At the r²SCAN level, the 197Au Mössbauer spectrum of MnPd4Au (space group C2/m) shows a quadrupolar splitting for Au of 0.90 mm/s, a zz component of the Au electric-field-gradient tensor in its principal axis system of 8.29 ×10²¹ V/m² and an asymmetry parameter of the electric field gradient at Au of 0.42.
According to r2SCAN with spin–orbit coupling, monoclinic Tl4CrSe4 (space group C2/m, #12) has a magnetocrystalline anisotropy energy per unit volume of 0.16 MJ/m³.
At the r2SCAN with spin–orbit coupling level, tetragonal Zr4CoRu3 (space group P4/mmm, #123) shows a magnetocrystalline anisotropy energy per unit volume of 0.010 MJ/m³ and a magneto-crystalline anisotropy energy E_MCA of 0.0088 meV per magnetic atom.
At the r2SCAN with spin–orbit coupling level, rhombohedral ZrBr (space group R-3m, #166) (remark: The undoped crystal's own electrons and holes change the coefficient by 10 μV/K or more up to 10²⁰ per cm³ at 300 K, up to 10²⁰ at 600 K and up to 10²⁰ at 900 K, and the second set's often at heavier doping and lower temperature too. Those values, of which some even have their sign reversed, hang on the gap, and on giving electrons and holes the same relaxation time. r2SCAN usually makes a gap too narrow. HSE06 gives these bands a gap of 0.13 eV) shows a S_a (undoped, 300 K) of 12 uV/K.
According to r²SCAN, tetragonal Sr2Pd4GaSn3 (space group P-4m2, #115) has a second-order elastic constant C44 of 13.0 GPa.
At the r2SCAN with HSE06 band edges level, niobium on the hafnium site in rhombohedral CaBi2HfO6 (space group R3, #146) shows an emission bandwidth at 300 K for hole capture by a center of charge 0 of 0.71 eV.
At the HSE06 with spin–orbit coupling level, BaYAgSe2S (space group Cmcm) shows a σ_aa/τ at zero doping and T = 900 K of 1.5e-05 ×10¹⁸ per Ω m s, a σ_b/τ (undoped, 900 K) of 8.6e-06 ×10¹⁸ per Ω m s and a conductivity-to-relaxation-time ratio (undoped, c direction, 900 K) of 5.6e-06 ×10¹⁸ per Ω m s.
According to HSE06 with spin–orbit coupling, electrons in Sr5P3F (space group P63/mcm) has an absolute Seebeck coefficient S(T = 600 K) at doping level N = 1e+18 cm⁻³ of -670 uV/K, an absolute Seebeck coefficient S(T = 600 K) at doping level N = 1e+19 cm⁻³ of -472 uV/K, an absolute Seebeck coefficient S(T = 600 K) at doping level N = 1e+20 cm⁻³ of -275 uV/K and an absolute Seebeck coefficient S(T = 600 K) at doping level N = 1e+21 cm⁻³ of -93 uV/K.
According to r2SCAN+rVV10 with HSE06 band edges, BiOCl monolayer/ZrTe2 (remark: this method failed a lab check: a barrier's change between two contacts, against spectra) has an electron Schottky barrier of 0.249 eV.
According to r2SCAN with spin–orbit coupling, tetragonal YCo2Sb2 (space group P4/nmm, #129) has a magnetocrystalline anisotropy energy per unit volume of -0.0053 MJ/m³ and a magneto-crystalline anisotropy energy E_MCA of -0.0031 meV per magnetic atom.
According to r²SCAN, Au-197 Mossbauer data on orthorhombic La3Au (space group Pnma, #62) has a quadrupolar splitting for Au of 3.16 mm/s, a zz component of the Au electric-field-gradient tensor in its principal axis system of 29.8 ×10²¹ V/m² and an asymmetry parameter of the electric field gradient at Au of 0.06.
According to r2SCAN+rVV10 with HSE06 band edges, a native fluorine interstitial in L-SbOF (space group Pnma, #62) (optimal growth conditions for forming the defect) has an E_form at the VBM (q = +1) of -0.17 eV.
At the r2SCAN with HSE06 band edges level, La on Ba's site in NaBa4Sb3O12 (space group Im-3m) (in the growth that favours it most) (remark: further charges may be stable) shows a midgap formation energy of -0.41 eV.
At the r2SCAN+rVV10 shifted to the HSE06 gap level, monoclinic Rb2Tl2S3 (space group C2/m, #12) shows a refractive index at a wavelength of 589 nm of 2.12.
According to r²SCAN, orthorhombic Y2RhIrAl4 (space group Amm2, #38) has a zz component of the Ir electric-field-gradient tensor in its principal axis system of -9.62 ×10²¹ V/m², an asymmetry parameter of the electric field gradient at Ir of 0.64, a magnitude of C_Q(Ir) of 190 MHz and a highest zero-field quadrupole resonance frequency of the Ir nuclei of 101 MHz.
At the r²SCAN level, cubic NbMnFeSn (space group F-43m, #216) (remark: With all its spins parallel, the crystal lies 14 meV per spin above this order in r2SCAN, which is far less than in the model. So its spins don't follow the model, and none of these values can be relied on) shows a Curie-Weiss temperature θ_CW of 70 K.